Simulation summary

Within LAK + Boltzmann transport with a constant relaxation time, In1 Pd3 (space group Pm-3m) (at the r2SCAN equilibrium geometry) (remark: the same calculation in r2SCAN missed its lab check on Hall coefficients for a constant mean free path; the mean Hall coefficient's sign depends on the scattering that is assumed) is found to have an ordinary Hall effect (OHE) coefficient at 295 K (weak field, negative for electrons) of -1.68 ×10⁻¹⁰ m³/C. Ag1 Mo6 S8 (space group R-3) (at the r2SCAN equilibrium geometry) was studied in r2SCAN + Boltzmann transport with a constant relaxation time (remark: this method missed its lab check on Hall coefficients for a constant mean free path), where its ordinary RH at 295 K (H ∥ a, low-field limit, negative if electron-like) equals -1.99 ×10⁻¹⁰ m³/C, its ordinary weak-field Hall coefficient at 295 K with the field along the c axis (negative for electron-like carriers) equals -1.29 ×10⁻¹⁰ m³/C and its direction-averaged ordinary low-field Hall coefficient RH at 295 K (negative for electrons) equals -1.75 ×10⁻¹⁰ m³/C. Pd5TlAs (space group P4/mmm) (r2SCAN structure) was studied in r2SCAN + Boltzmann transport with a constant mean free path (remark: this method missed its lab check; a component's sign depends on the scattering that is assumed; the bands' parts of the mean Hall coefficient nearly cancel, so unequal scattering could change even its sign), where its ordinary RH at 295 K (H ∥ a, low-field limit, negative if electron-like) equals -1.55 ×10⁻¹⁰ m³/C, its ordinary weak-field Hall coefficient at 295 K with the field along the c axis (negative for electron-like carriers) equals 7.57 ×10⁻¹⁰ m³/C and its direction-averaged ordinary low-field Hall coefficient RH at 295 K (negative for electrons) equals 1.49 ×10⁻¹⁰ m³/C. Within r2SCAN + SOC + Boltzmann transport with a constant relaxation time, S7 Y5 (space group C2/m) (relaxed using the r2SCAN functional, b the shortest axis and a the longest) (remark: the same calculation in r2SCAN missed its lab check on Hall coefficients for a constant mean free path; a component's sign depends on the scattering that is assumed; so anisotropic that a polycrystal's value can lie far from the mean) is found to have a direction-averaged ordinary low-field Hall coefficient RH at 295 K (negative for electrons) of -11.5 ×10⁻¹⁰ m³/C. Au2 Na1 (space group Fd-3m) (at the r2SCAN equilibrium geometry) was studied in PBEsol + Boltzmann transport with a constant mean free path (remark: the same calculation in r2SCAN missed its lab check), where its ordinary Hall effect (OHE) coefficient at 295 K (weak field, negative for electrons) equals -1.66 ×10⁻¹⁰ m³/C. Al2 Au2 Sr1 (space group P4/nmm) (at the r2SCAN equilibrium geometry) was studied in r2SCAN + SOC + Boltzmann transport with a constant relaxation time (remark: the same calculation in r2SCAN missed its lab check on Hall coefficients for a constant mean free path; the mean Hall coefficient's sign depends on the scattering that is assumed; so anisotropic that a polycrystal's value can lie far from the mean), where its ordinary RH at 295 K (H ∥ a, low-field limit, negative if electron-like) equals -1.32 ×10⁻¹⁰ m³/C, its ordinary weak-field Hall coefficient at 295 K with the field along the c axis (negative for electron-like carriers) equals -0.678 ×10⁻¹⁰ m³/C and its direction-averaged ordinary low-field Hall coefficient RH at 295 K (negative for electrons) equals -1.10 ×10⁻¹⁰ m³/C. Within HSE06 + Boltzmann transport with a constant relaxation time, LuRu (space group Pm-3m) (r2SCAN structure) (remark: the same calculation in r2SCAN missed its lab check on Hall coefficients for a constant mean free path) is found to have an ordinary Hall effect (OHE) coefficient at 295 K (weak field, negative for electrons) of 0.592 ×10⁻¹⁰ m³/C. B2 Mo2 Ta1 (space group P4/mbm) (at the r2SCAN equilibrium geometry) was studied in LAK + Boltzmann transport with a constant mean free path (remark: the same calculation in r2SCAN missed its lab check), where its ordinary RH at 295 K (H ∥ a, low-field limit, negative if electron-like) equals -2.04 ×10⁻¹⁰ m³/C, its ordinary weak-field Hall coefficient at 295 K with the field along the c axis (negative for electron-like carriers) equals -2.23 ×10⁻¹⁰ m³/C and its direction-averaged ordinary low-field Hall coefficient RH at 295 K (negative for electrons) equals -2.10 ×10⁻¹⁰ m³/C. C14 Laves phase KAu2 (at the r2SCAN equilibrium geometry) was studied in r2SCAN + Boltzmann transport with a constant relaxation time (remark: this method missed its lab check on Hall coefficients for a constant mean free path), where its ordinary RH at 295 K (H ∥ a, low-field limit, negative if electron-like) equals -1.24 ×10⁻¹⁰ m³/C, its ordinary weak-field Hall coefficient at 295 K with the field along the c axis (negative for electron-like carriers) equals -2.69 ×10⁻¹⁰ m³/C and its direction-averaged ordinary low-field Hall coefficient RH at 295 K (negative for electrons) equals -1.72 ×10⁻¹⁰ m³/C. In11 Sr3 (space group Immm) (r²SCAN geometry, a < b < c setting) was studied in LAK + Boltzmann transport with a constant relaxation time (remark: the same calculation in r2SCAN missed its lab check on Hall coefficients for a constant mean free path; a component's sign depends on the scattering that is assumed), where its ordinary RH at 295 K (H ∥ a, low-field limit, negative if electron-like) equals 4.59 ×10⁻¹⁰ m³/C, its low-field ordinary Hall constant at 295 K for a field applied along the b direction (positive if hole-like) equals 4.89 ×10⁻¹⁰ m³/C, its ordinary weak-field Hall coefficient at 295 K with the field along the c axis (negative for electron-like carriers) equals 0.413 ×10⁻¹⁰ m³/C and its direction-averaged ordinary low-field Hall coefficient RH at 295 K (negative for electrons) equals 3.30 ×10⁻¹⁰ m³/C. In2 Pd1 Sr1 (space group Cmcm) (r2SCAN cell and atomic positions, with b > c > a) was studied in LAK + Boltzmann transport with a constant relaxation time (remark: the same calculation in r2SCAN missed its lab check on Hall coefficients for a constant mean free path), where its ordinary RH at 295 K (H ∥ a, low-field limit, negative if electron-like) equals -1.15 ×10⁻¹⁰ m³/C, its low-field ordinary Hall constant at 295 K for a field applied along the b direction (positive if hole-like) equals 6.56 ×10⁻¹⁰ m³/C, its ordinary weak-field Hall coefficient at 295 K with the field along the c axis (negative for electron-like carriers) equals 2.41 ×10⁻¹⁰ m³/C and its direction-averaged ordinary low-field Hall coefficient RH at 295 K (negative for electrons) equals 2.61 ×10⁻¹⁰ m³/C. C1 Pb1 Sc3 (space group Pm-3m) (at the r2SCAN equilibrium geometry) was studied in r2SCAN + SOC + Boltzmann transport with a constant mean free path (remark: the same calculation in r2SCAN missed its lab check), where its ordinary Hall effect (OHE) coefficient at 295 K (weak field, negative for electrons) equals -4.30 ×10⁻¹⁰ m³/C.